First-principles data

We ran optB88-vdW//r²SCAN+rVV10 on the reaction Ru(tmm)(CO)3 → Ru(tmm)(CO)2* + CO (Ru(tmm)(CO)3 = tricarbonyl(trimethylenemethane)ruthenium) at a full inhibitor layer of (dimethylamino)trimethylsilane (bound by SiMe3(NMe2) + H* → SiC3H9* + C2H7N; 3.1 per nm²), less one molecule per cell, on hydroxylated monoclinic HfO₂(1̄11) surface with 2.3 terminal and 2.3 bridging OH groups per nm² (supercell area of 1.31 nm²) (remark: not checked against measurements; the reference layer relaxed to a lower form) and found that its ETS − E(separated reactants) is 1.70 eV, its Ea from the adsorbed state is 2.37 eV, its ΔETS, inhibited minus uninhibited surface, each at its best site is 1.20 eV, its energy of the adsorbed products relative to the separated reactants is 1.58 eV and its ΔE_rxn (separated reactants → separated products) is 1.59 eV.

We ran optB88-vdW//r²SCAN+rVV10 on the reaction MoCl5 → MoCl4* + Cl* at a full inhibitor layer of (dimethylamino)trimethylsilane (bound by SiMe3(NMe2) → SiC3H9* + C2H6N*; 1.2 per nm²), less one molecule per cell, on W(110), with half a layer of O in threefold hollows (2×1) (1.70 nm² cell) (remark: not checked against measurements; from a constrained structure, not a true saddle) and found that its ETS − E(separated reactants) is -2.52 eV and its Ea from the adsorbed state is 0.54 eV.

When the reaction Hf(MeCp)2Me2 → Hf(MeCp)Me2* + MeCp* (Hf(MeCp)2Me2 = dimethylbis(methylcyclopentadienyl)hafnium) at a full inhibitor layer of aniline (bound by aniline → C6H6N* + ½ H2; 1.9 per nm²) on bare Ru(0001) surface (supercell area of 1.57 nm²) is calculated with optB88-vdW//r²SCAN+rVV10 (remark: not checked against measurements; from a constrained structure, not a true saddle; other bonds change too), the ETS − E(separated reactants) is 0.49 eV, the Ea from the adsorbed state is 1.61 eV and the ΔETS, inhibited minus uninhibited surface, each at its best site is 2.52 eV.

We ran r²SCAN+rVV10 on the reaction AlH3(NMe3) → AlH3* + NMe3* (AlH3(NMe3) = trihydrido(trimethylamine)aluminium) at a full inhibitor layer of aniline (bound by aniline → C6H6N* + ½ H2; 4.5 per nm²) on bare TiN(100) surface (supercell area of 1.78 nm²) (remark: not checked against measurements; a higher saddle may lie on the way; from a constrained structure, not a true saddle; the inhibitors move aside, over an unknown barrier) and found that its ETS − E(separated reactants) is 2.01 eV and its ΔETS, inhibited minus uninhibited surface, each at its best site is 3.50 eV.